With hybrid DFT (HSE06), we obtain for Cu1 La3 S7 Zr1 [#173] (+2.4% biaxial strain parallel to (10-10), zero out-of-plane strain) a mean nearest-neighbour distance of 2.480 Å, a shortest Zr–neighbor distance in the first coordination shell of 2.397 Å and a maximum distance from Zr to its first-shell neighbors of 2.495 Å.
With DFT (LDA), we obtain for Al1 Ga1 Mn2 N1 [#123] a density of electronic states g(E) within roughly 0.2 eV on either side of the Fermi level of 0.951 states/eV per atom, a near-E_F spin polarization of -20.05 % and a maximum site-projected spin moment of 1.648 Bohr magnetons.
With hybrid DFT (HSE06), we obtain for Cu2CdSiTe4 [Ama2] a calculated energy gap of 1.24 eV.
With rigid-ion Morse (force field), we obtain for Sr2SiO4 [I4/mmm] an elastic tensor component C44 of 51.53 GPa, an isotropic Poisson ratio (VRH) of 0.320, an aggregate compressional wave velocity V_P of 6.345 km/s, a v_t (polycrystal) of 3.267 km/s and a θ_D from the mean sound velocity of 469.5 K.
Calculations on F3 Ni1 [#221] with DFT-PBEsol (remark: doubtful) yield a near-E_F spin polarization of -68.45 % and a maximum site-projected spin moment of 0.406 Bohr magnetons.
Calculations on B1 C3 V6 [#146] with DFT (r2SCAN) yield a V/N of 10.4 A^3/atom.
Calculations on Sn1 U1 [#123] with PBEsol+SOC yield a total magnetic moment per atom of 0.91 μB/atom.
With MACE-MPA-0 (machine-learned potential), we obtain for Au2 Mn1 Pt9 [#123] ((100) biaxial strain, ε = -0.75%) a strain energy per atom of 1.065 meV atom⁻¹ and a mean biaxial stress (tension positive) of -1.470 GPa.
With DFT-PBEsol, we obtain for chalcopyrite ZnSiAs2 [I-42d] (+2.4% uniaxial strain along [001]) a hole eff. mass (directional harmonic avg.) of 0.146 m0, a strain energy per atom of 2.953 meV atom⁻¹ and a uniaxial stress (+ tensile, − compressive) of 1.925 GPa.
With DFT-PBEsol, we obtain for Fe7 Hf2 [#12] (shear strain of +3.38% between the [100] and [010] directions) a calculated energy gap of 0.00 eV.
Calculations on cubic spinel CoFe2O4 (P = 3 GPa) with rigid-ion Morse (force field) yield a V/N of 10.1 A^3/atom.
Calculations on Ta2AlWN2 [P21/m] with DFT-PBEsol yield a density of electronic states g(E) within roughly 0.4 eV on either side of the Fermi level of 0.384 states/eV per atom.
With r2SCAN+D3(BJ), we obtain for C2H6Hg [#14] a calculated energy gap of 4.60 eV.
With PET-MAD-S 1.6 (machine-learned potential), we obtain for Au2Cu [Cmcm] a ΔE relative to the I4/mmm configuration of 26.08 meV atom⁻¹.
Calculations on Ir1 Mo3 N1 [#221] with DFT-PBEsol yield a lowest optical phonon frequency at Γ (imaginary shown as negative) of -87.13 1/cm.
With OFR2, we obtain for ordered AlP0.8Sb0.2 [#160] (-0.75% [0001] uniaxial strain) a calculated lowest direct bandgap of 0.936 eV.
With DFT-PBEsol, we obtain for Au6 Sn5 [#15] ((001) biaxial strain, ε = +1.5%) a V/N of 22.2 A^3/atom.
With vdW-DF3-opt2, we obtain for Co1 In8 [#189] a V/N of 23.5 A^3/atom.
With PBE0, we obtain for Cu1 F4 Ge1 [#15] (using the MnGeF4 cell parameters) a total magnetic moment per atom of 0.17 μB/atom.
Calculations on Cu2 Ga2 S5 Zn1 [#8] (+2.4% biaxial strain parallel to (010), zero out-of-plane strain) with N12 yield a calculated energy gap of 0.55 eV.
Calculations on Ir2 Pb7 Sn1 [#8] ((001) biaxial strain, ε = +1.5%) with DFT (r2SCAN) yield a maximum distance from Sn to its first-shell neighbors of 2.726 Å and a strain along the (001) plane normal of -1.056 %.
Calculations on Cu1 Nb16 Pt1 [#65] ((010) biaxial strain, ε = +1.6%) with DFT-PBEsol yield a density of electronic states g(E) within roughly 0.4 eV on either side of the Fermi level of 0.971 states/eV per atom, a strain energy per atom of 5.988 meV atom⁻¹ and a mean biaxial stress (tension positive) of 3.319 GPa.
With RPA@r2SCAN, we obtain for As5 P3 [#1] (P1 ordering, 75% unlike pairs) a heat of formation of 0.03 eV per atom.
With DFT-PBEsol, we obtain for LiAgCuTaTe4 [P222] a heat of formation of -0.33 eV per atom.
Calculations on C1 Mo2 N1 Ti2 [#44] with optB88-vdW yield a density of electronic states g(E) within roughly 0.2 eV on either side of the Fermi level of 0.898 states/eV per atom.
Calculations on WNbPt2 [Cmmm] with BEEF-vdW yield a v_t (polycrystal) of 2.702 km/s and a θ_D from the mean sound velocity of 355.3 K.
With HSE06+D3, we obtain for C6H3I3 [P212121] a calculated energy gap of 4.13 eV.
With PET-OMat-S (machine-learned potential), we obtain for In1 Y1 Zn4 [#65] a heat of formation of -0.25 eV per atom.
With rVV10, we obtain for Ge2 O6 Sn3 Zn1 [#99] a heat of formation of -1.29 eV per atom.
With WC, we obtain for Co3 Ru1 W2 [#166] a total magnetic moment per atom of 0.41 μB/atom.
Calculations on F3 Kr1 [#14] with r2SCAN+D3(BJ) yield a heat of formation of -0.01 eV per atom.
Calculations on CoCuSn6 [R-3] with DFT-PBEsol yield a lattice parameter a of 6.063 Å, a c lattice constant of 17.01 Å, a mass density of 7.679 g/cc and a mean nearest-neighbour distance of 2.500 Å.